orthorhombic NiPt2Co (Pmmm, no. 47), (110) face, 4.4 Å thick layer
functional: GGA-PBE
surface energy per unit area: 1.70 J m⁻²

tetragonal MgPbO2 (P4/nmm, no. 129), (100) face, 6.4 Å thick layer
functional: GGA-PBE
surface energy per unit area: 0.62 J m⁻²

rocksalt LiBr (Fm-3m, no. 225), (001) face, 8.3 Å thick layer
functional: PET-OMat-S (machine-learned potential)
surface energy per unit area: 0.10 J m⁻²

AgPS3 (C2/m), (110) surface, 11.3 Å film
functional: MACE-MPA-0 (machine-learned potential)
surface energy per unit area: 0.04 J m⁻²

monoclinic GeSiN2O (P2_1, no. 4), (001) face, 19.2 Å thick layer
functional: GGA-PBEsol
surface energy per unit area: 1.59 J m⁻²

PtNiGe (I-4m2), (100) surface, 3.9 Å film
functional: MACE-MPA-0 (machine-learned potential)
remark: doubtful
surface energy per unit area: 1.20 J m⁻²

rocksalt HfN, (110) face, 9.6 Å thick layer
functional: LDA
remark: doubtful: it includes the strain energy of another functional's geometry
surface energy per unit area: 3.35 J m⁻²

WAl5 (P6322), (10-10) surface, 4.2 Å film
functional: revPBE
remark: doubtful: it includes the strain energy of another functional's geometry
surface energy per unit area: 1.99 J m⁻²

high-temperature tetragonal NbPO5, (100) face, 16.1 Å thick layer
functional: GGA-PBEsol
surface energy per unit area: 1.25 J m⁻²

FeB-type TiSi (Pnma, no. 62), (100) face, 16.3 Å thick layer
functional: GGA-PBEsol
remark: doubtful: it includes the strain energy of another functional's geometry
surface energy per unit area: 2.57 J m⁻²

tetragonal FeLiAs (P4/nmm, no. 129), (100) face, 3.8 Å thick layer
functional: r²SCAN
remark: doubtful: it includes the strain energy of another functional's geometry
surface energy per unit area: 0.86 J m⁻²

wurtzite ZnTe, (10-10) face, 14.8 Å thick layer
functional: GGA-PBEsol
surface energy per unit area: 0.30 J m⁻²
measured: ZnTe (F-43m): surface energy 0.56 J/m² ((110) face, fracture energy, fracture experiments)

anti-NiAs-type NbN, (10-10) face, 12.8 Å thick layer
functional: CHGNet 0.3.0 (machine-learned potential)
surface energy per unit area: 0.75 J m⁻²

cubic CoVSi (F-43m, no. 216), (110) face, 15.3 Å thick layer
functional: GGA-PBE
surface energy per unit area: 2.69 J m⁻²

fluorite-type CoSi2, (110) face, 5.7 Å thick layer
functional: GGA-PBE
surface energy per unit area: 1.67 J m⁻²

CdZnTe2 (P3m1), (11-20) surface, 6.8 Å film
functional: PET-OMat-S+D3(BJ) (machine-learned potential)
surface energy per unit area: 0.35 J m⁻²

wurtzite AlSb (P63mc), (10-10) surface, 15.2 Å film
functional: PET-OMat-S (machine-learned potential)
surface energy per unit area: 0.48 J m⁻²

orthorhombic AlGa2As3 (Imm2, no. 44), (100) face, 6.0 Å thick layer
functional: PBE+D3(BJ)
remark: doubtful: it includes the strain energy of another functional's geometry
surface energy per unit area: 0.93 J m⁻²

hexagonal SnPt, (11-20) face, 4.1 Å thick layer
functional: GGA-PBEsol
surface energy per unit area: 1.06 J m⁻²

B1 MgO, (001) face, 6.3 Å thick layer
functional: GGA-PBEsol
surface energy per unit area: 1.01 J m⁻²
measured: surface energy 1.2 J/m² (rock-salt, (001) face)

monoclinic Pd2Pt3 (C2/m, no. 12), (100) face, 8.0 Å thick layer
functional: vdW-DF-C09
remark: doubtful: it includes the strain energy of another functional's geometry
surface energy per unit area: 2.26 J m⁻²

tetragonal MnVN (I4_1md, no. 109), (110) face, 7.0 Å thick layer
functional: GGA-PBE
surface energy per unit area: 2.18 J m⁻²

TiCuAl2 (P4/mmm), (110) surface, 4.0 Å film
functional: GGA-PBE
remark: doubtful: it includes the strain energy of another functional's geometry
surface energy per unit area: 1.39 J m⁻²

tetragonal Zn2MnCa (P4/nmm, no. 129), (100) face, 4.0 Å thick layer
functional: MACE-MPA-0 (machine-learned potential)
surface energy per unit area: 0.74 J m⁻²

orthorhombic ordered W0.5Mo0.5 (Imma, no. 74), (001) face, 17.8 Å thick layer
functional: GGA-PBEsol
surface energy per unit area: 3.34 J m⁻²

hexagonal CuIr (P-6m2, no. 187), (11-20) face, 4.0 Å thick layer
functional: GGA-PBEsol
surface energy per unit area: 2.60 J m⁻²

orthorhombic ordered SnS0.5Se0.5 (Pmn2_1, no. 31), (100) face, 6.2 Å thick layer
functional: LDA
remark: doubtful: it includes the strain energy of another functional's geometry
surface energy per unit area: 0.54 J m⁻²

NiAs-type PtSb (P63/mmc), (10-10) surface, 14.6 Å film
functional: PET-OMAD-S (machine-learned potential)
surface energy per unit area: 0.67 J m⁻²

tetragonal CuFe (P4/mmm, no. 123), (110) face, 7.0 Å thick layer
functional: GGA-PBEsol
surface energy per unit area: 2.16 J m⁻²

PtZnSn2 (P-3m1), (10-10) surface, 3.8 Å film
functional: GGA-PBEsol
remark: doubtful: it includes the strain energy of another functional's geometry
surface energy per unit area: 0.77 J m⁻²

tetragonal HfO2, (100) face, 7.1 Å thick layer
functional: LAK
remark: doubtful: it includes the strain energy of another functional's geometry
surface energy per unit area: 1.29 J m⁻²

monoclinic Fe2GeS2Se (Pc, no. 7), (010) face, 11.2 Å thick layer
functional: GGA-PBEsol
remark: doubtful
surface energy per unit area: 1.40 J m⁻²